Calculated properties

the reaction Rh(acac)(cod)* → Rh(cod)* + acac* on Rh(111) precovered with 2.5 CH3 per nm², 1.57 nm² cell, acac: acetylacetonate, cod: 1,5-cyclooctadiene by rev-vdW-DF2 (remark: the layer rearranges into a higher form than its reference, and a lower one may exist; the search may have missed a lower arrangement of the layer; DFT didn't follow the whole path) => TS Rh···O distance (bond cleavage) 2.42 angstrom, TS imaginary mode frequency with a frozen slab (absolute value) 58 cm^-1, net Bader charge of the adsorbate at the transition state -0.40 e, ZPE correction to E$_{a}$,fwd -0.04 eV
reaction Ru(C2H5)Cp(CO)2* + O* → Ru(CH3CH)Cp(CO)2* + OH* on Ru(10-15) precovered with 5.9 O per nm², 1.69 nm² of surface per periodic cell by optB88-vdW//rev-vdW-DF2 (remark: the same calculation in rev-vdW-DF2 missed its lab check on clean surfaces' barriers; the layer rearranges into a higher form than its reference, and a lower one may exist; the search may have missed a lower arrangement of the layer) => E$_{TS}$ − E$_{IS}$, with the reactants adsorbed separately as the initial state 1.40 eV
aqueous-phase complexation reaction Sn(OH)$_{4}$(H$_{2}$O)$_{2}$ + C$_{10}$H$_{16}$N$_{2}$O$_{8}$ ⇌ Sn(C$_{10}$H$_{12}$N$_{2}$O$_{8}$)(H$_{2}$O)$_{2}$ + 4 H$_{2}$O, ligand, in any protonation state: ethylenediaminetetraacetate by LC-ωPBE-D3(BJ)/SMD//B3LYP-D4 with no outer waters (remark: not checked against measurements, and ωB97M-V/SMD's mean absolute error on binding constants is 9.3 log units) => log_10 K (25 °C) 25.5
initially bare HfN(100), after adsorbing 7.4 F per nm², reaction HF(g) → F(surface) + 1/2 H2(g), 0.81 nm² cell by rev-vdW-DF2//r2SCAN+rVV10 (remark: not checked against measurements; r2SCAN+rVV10's magnetism here may be an artefact) => ΔE$_{r}$ averaged over coverage from 0 to this value -2.24 eV
hydroxylated monoclinic HfO2(001), with 7.6 bridging OH per nm², reaction O-H* + AlCl3 → O-AlCl2* + HCl (first ligand exchange), 1.06 nm² cell by rev-vdW-DF2//r2SCAN+rVV10 (remark: not checked against measurements) => adsorption energy before reaction (negative if bound) -2.52 eV, reaction energy with both reactants and products at infinite separation -1.73 eV, overall reaction energy at the best site found, separated reactants to separated products -2.18 eV, energy change from separated reactants to products still adsorbed on the surface -2.18 eV, E$_{des}$ (product) 0.46 eV
amorphous Si3N4 with 4.3 NH2 and 4.3 NH per nm², band of the N-H stretch of NH bonded to Hf and Si (one mode per cell) at the reacting site after the step N-H* + Hf(NMe2)4 → N-Hf(NMe2)3* + HNMe2, 1.2 nm² cell by rev-vdW-DF2 (remark: one small patch, and a learned potential made the glass; the product may have lower forms) => bond length averaged over the stretching bonds 1.028 angstrom
bare W(110), one impact of a neutral 50 eV Ar atom, incident at 75° from the normal, on a line that passes 1.79 Å from W at the top and 1.24 Å from W at the top, slab at 0 K, depths below the host's highest atom, negative above it by r2SCAN molecular dynamics (remark: one trajectory, not a mean) => E$_{kin}$,proj(t = 0.8 fs) 50.02 eV, E$_{kin}$,proj(t = 5 fs) 49.98 eV, E$_{kin}$,proj(t = 9.2 fs) 49.96 eV, E$_{kin}$,proj(t = 13.4 fs) 49.95 eV, E$_{kin}$,proj(t = 17.6 fs) 49.92 eV, E$_{kin}$,proj(t = 21.8 fs) 49.91 eV
zinc-blende GeSi in F-43m, #216, vacancy on the Si sublattice next to P at the Si position, atomically ordered alloy, net magnetization 1 μB/cell (q = -2), 0 μB/cell (q = -3) by DD-r2SCAN (remark: the same atoms are lower as another defect) => configuration-coordinate difference ΔQ between the q = -2 and q = -3 equilibrium geometries 2.53 amu^½ Å, maximum atomic displacement between charge states -2 and -3 0.12 angstrom